{"compound": "BaPtZn3", "space_group": "Cmc21", "system": "(010) surface, 18.0 Å film", "method": "r²SCAN", "remark": "doubtful: the cells may differ in a second way, such as a distortion that only some of them made, so their differences needn't come from the stated change", "vacuum work function [eV]": 2.81}